Simulation summary

HSE12 predicts that Sb$_2$OS$_2$ (P4/nmm, #129) has a median energy of the optical transitions of 2.304 eV.
HSE gives RaAlSiH (P3m1, #156) a median energy of the optical transitions of 3.542 eV.
GGA-PBEsol gives CuGa2AsS2 (I-4m2) a median energy of the optical transitions of 3.829 eV.
TASK gives a $\mathrm{As_{Ta}}$ center in potassium tantalum oxide KTaO$_3$ (Pm-3m, #221) (25% As doping) a median energy of the optical transitions of 8.744 eV.
TASK predicts that Li4ZnN2 (C2/m) has a median energy of the optical transitions of 6.219 eV.
GGA-PBEsol predicts that Cu$_2$Ga$_2$Te$_3$S (C2, #5) has a median energy of the optical transitions of 3.117 eV and an energy of mixing from CuGaTe2 and CuGaS2 in the I-42d structure of 25.83 meV/atom.
GGA-PBEsol predicts that a neutral Ne interstitial in Na2TlNbO4 (I-42m) (32-atom cell) has a median energy of the optical transitions of 6.847 eV.
r²SCAN gives HfZrO4 (Pmn21) a median energy of the optical transitions of 8.892 eV and an energy of mixing from HfO2 and ZrO2 in the Pnma structure of 1.337 meV/atom.